First-principles data

AuGaSe2 (space group Pna21), (010) slab, 8.5 Å film; DFT-LDA (remark: doubtful: it includes the strain energy of another functional's geometry); surface energy: 0.3 J/m2
Sc6SeS5 (space group C2/m), (010) slab, 16.5 Å film; r2SCAN meta-GGA; surface energy: 1.1 J/m2
RbAu2AsS4 (space group I222), (010) slab, 11.8 Å film; vdW-DF-C09 (remark: doubtful: it includes the strain energy of another functional's geometry); surface energy: 0.3 J/m2
MgAu2AgAl2 (space group P-3m1), (11-20) slab, 9.0 Å film; EAM (force field); surface energy: 0.9 J/m2